## AgPdMg2 in P4/mmm, #123
r²SCAN results
reflectivity (450 nm): 66 %
reflectivity (550 nm): 63 %
reflectivity (633 nm): 84 %
reflectivity (650 nm): 87 %

## BiSnIn3 in C2/m, #12
r²SCAN+rVV10 results
reflectivity (450 nm): 85 %
reflectivity (550 nm): 85 %
reflectivity (633 nm): 84 %
reflectivity (650 nm): 84 %

## NiYbGe in Pnma, #62
r²SCAN results
reflectivity (450 nm): 43 %
reflectivity (550 nm): 49 %
reflectivity (633 nm): 49 %
reflectivity (650 nm): 48 %

## RhCeSi3 in I4mm, #107
r²SCAN results
reflectivity (450 nm): 50 %
reflectivity (550 nm): 53 %
reflectivity (633 nm): 57 %
reflectivity (650 nm): 58 %

## Sn4Ag4Pr3 in Immm, #71
r²SCAN results
reflectivity (450 nm): 51 %
reflectivity (550 nm): 48 %
reflectivity (633 nm): 47 %
reflectivity (650 nm): 47 %

## FeCo2Si in P4/mmm, #123
r²SCAN results
reflectivity (450 nm): 54 %
reflectivity (550 nm): 54 %
reflectivity (633 nm): 47 %
reflectivity (650 nm): 46 %

## Bi3Pd4MgSr2 in P-4m2, #115
r²SCAN+rVV10 results
reflectivity (450 nm): 32 %
reflectivity (550 nm): 52 %
reflectivity (633 nm): 56 %
reflectivity (650 nm): 57 %

## ordered LaMg0.5Zn1.5 in P-3m1, #164
r²SCAN results
reflectivity (450 nm): 59 %
reflectivity (550 nm): 64 %
reflectivity (633 nm): 65 %
reflectivity (650 nm): 65 %

## AgCuSrSi2 in I-4m2, #119
r²SCAN results
reflectivity (450 nm): 38 %
reflectivity (550 nm): 37 %
reflectivity (633 nm): 39 %
reflectivity (650 nm): 40 %

## GaIrHf in Pnma, #62
r²SCAN results
reflectivity (450 nm): 50 %
reflectivity (550 nm): 45 %
reflectivity (633 nm): 49 %
reflectivity (650 nm): 50 %

## Sc2Zn7 in Cmcm
r²SCAN results
reflectivity (450 nm): 61 %
reflectivity (550 nm): 62 %
reflectivity (633 nm): 62 %
reflectivity (650 nm): 62 %

## Co6BaAs4 in I4/mmm, #139
r²SCAN results
reflectivity (450 nm): 40 %
reflectivity (550 nm): 47 %
reflectivity (633 nm): 53 %
reflectivity (650 nm): 54 %

## Ir7Mg4Ge6 in Im-3m, #229
r²SCAN results
reflectivity (450 nm): 47 %
reflectivity (550 nm): 47 %
reflectivity (633 nm): 44 %
reflectivity (650 nm): 44 %

## Ni2Mg3Ge3 in Cmcm, #63
r²SCAN results
reflectivity (450 nm): 47 %
reflectivity (550 nm): 49 %
reflectivity (633 nm): 57 %
reflectivity (650 nm): 57 %

## MgPd4Te in Amm2
r²SCAN results
reflectivity (450 nm): 55 %
reflectivity (550 nm): 57 %
reflectivity (633 nm): 58 %
reflectivity (650 nm): 58 %

## NaCuTeSe3 in P21/m
r²SCAN+rVV10 results
reflectivity (450 nm): 45 %
reflectivity (550 nm): 47 %
reflectivity (633 nm): 46 %
reflectivity (650 nm): 46 %